{"compound": "triclinic Rh₆Pd₅", "space_group": "P1̄, No. 2", "system": "face: (1 0 -1)", "method": "r2SCAN, with faces that a learned potential relaxed and DFT didn't", "formation energy of a 5 nm particle, from slabs that a learned potential relaxed and DFT didn't [eV per atom]": 0.366}
{"compound": "orthorhombic BaIn", "space_group": "Cmcm, No. 63", "system": "(001)-oriented surface", "method": "DFT-r2SCAN", "surface energy [J/m²]": 0.52}
{"compound": "monoclinic ScTeSe₄", "space_group": "C2/m, No. 12", "system": "(110)-oriented surface", "method": "r2SCAN+rVV10", "surface energy [J/m²]": 0.21}
{"compound": "monoclinic LiTl₃O₂", "space_group": "C2/m, No. 12", "method": "G₀W₀@r2SCAN", "calculated band gap by G0W0 [eV]": 1.43}
{"compound": "monoclinic HfZrO₄", "space_group": "P2₁/c, No. 14", "system": "H at an interstitial site", "method": "DFT-r2SCAN", "volume that one added H atom takes up [Å³]": 4.1, "change of the cell's net moment with one H atom added [μB]": 0.00}
{"compound": "Ba24GeNb15O64", "space_group": "R3m", "method": "DFT-r2SCAN", "remark": "the magnetic order is undecided", "largest atomic moment [μB]": 0.31, "magnetisation [T]": 0.01, "size of the spin polarisation at Fermi level [%]": 100}
{"compound": "monoclinic BiScSe₃", "space_group": "P2₁/m, No. 11", "method": "DFT-HSE06", "calculated band gap [eV]": 1.54}
{"compound": "Zr4AlN2", "space_group": "P63/mmc", "system": "(10-10) surface", "method": "DFT-r2SCAN", "work function [eV]": 3.57}
{"compound": "rhombohedral RbLaO₂", "space_group": "R3̄m, No. 166", "method": "DFT-r2SCAN", "shear modulus [GPa]": 37, "Young's modulus [GPa]": 94}
{"compound": "Ag4TeSe5", "space_group": "P1", "method": "r2SCAN+rVV10", "volume [Å³ per atom]": 23.6}
{"compound": "tetragonal W₃Si₄", "space_group": "I4/mmm, No. 139", "system": "(110)-oriented surface", "method": "r2SCAN+rVV10", "surface energy [J/m²]": 2.68}
{"compound": "monoclinic Ca₈Mn₁₅GeSb₁₆", "space_group": "Cm, No. 8", "method": "r2SCAN+rVV10", "net moment [μB per atom]": 0.12}
{"compound": "monoclinic Na₂NiSnO₄", "space_group": "P2/m, No. 10", "system": "(111)-oriented surface", "method": "r2SCAN+U", "surface energy [J/m²]": 0.81}
{"compound": "CaNd5Mg3", "space_group": "P63/mcm", "system": "(30-34) surface", "method": "DFT-r2SCAN", "work function [eV]": 3.07}
{"compound": "tetragonal Tl₄HgI₆", "space_group": "P4/mnc, No. 128", "method": "r2SCAN+rVV10", "density [g/cm³]": 7.27, "energy above competing phases [meV/atom]": -18, "cohesive energy [eV/atom]": 2.33}
{"compound": "tetragonal Sc₃Ir₄Zn", "space_group": "P4/mmm, No. 123", "method": "DFT-r2SCAN", "density [g/cm³]": 12.76, "energy above competing phases [meV/atom]": 3, "cohesive energy [eV/atom]": 6.17, "states at Fermi level [per eV per atom]": 0.26}
{"compound": "orthorhombic Cu₃AsTe₄", "space_group": "Pmn2₁, No. 31", "method": "DFT-r2SCAN", "net moment [μB per atom]": 0.00}
{"compound": "triclinic Zr₁₅SnO₃₂", "space_group": "P1, No. 1", "system": "(3̄11)-oriented surface", "method": "DFT-r2SCAN", "surface energy [J/m²]": 1.36}
{"compound": "orthorhombic Pt₃Ge₂", "space_group": "Pnma, No. 62", "method": "DFT-r2SCAN", "elongation of the equilibrium shape": 1.15, "flatness of the equilibrium shape": 1.27, "share of the equilibrium shape on its main form of face [%]": 23, "mean surface energy of the equilibrium shape [J/m²]": 1.21, "formation energy of a 5 nm particle [eV per atom]": -0.283, "sphericity of the equilibrium shape": 0.93}
{"compound": "Li3Ni4CoO8", "space_group": "C2/m", "method": "DFT-r2SCAN", "energy of formation [eV per atom]": -1.50}
{"compound": "trigonal GeSb₄Se₇", "space_group": "P3̄m1, No. 164", "method": "DFT-HSE06", "calculated least direct gap [eV]": 0.44, "calculated band gap with spin-orbit coupling [eV]": 0.33}
{"compound": "2H-SiC", "space_group": "P6₃mc, No. 186", "method": "r2SCAN+rVV10", "density-of-states mass of the electrons [mₑ]": 0.57, "density-of-states mass of the holes [mₑ]": 1.99, "electron mass in the lightest direction [mₑ]": 0.26, "electron mass in the heaviest direction [mₑ]": 0.43, "distance from the electrons' edge to the other spin's [eV]": 0.00, "holes' least distance to the next band, among the states near their edge [eV]": 0.00, "experimental value": "SiC (phase not stated): electron mass 0.6 m_e (mean value)"}
{"compound": "hexagonal Al₅C₃N", "space_group": "P6₃/mmc, No. 194", "system": "Ni at an interstitial site", "method": "the study of a defect (r2SCAN, against HSE06's band edges)", "defect's formation energy in mid-gap, under the growth that favours it [eV]": 3.19, "interstitial's formation energy in mid-gap, from its element [eV]": 2.17}
{"compound": "SrCu4As2", "space_group": "R-3m", "system": "(0001) surface", "method": "DFT-r2SCAN", "work function [eV]": 2.39}